Simulation summary

- Au₃Zn (space group Cmmm, orthorhombic): DFT-PBEsol (remark: without LO-TO splitting) top optical phonon 179 cm-1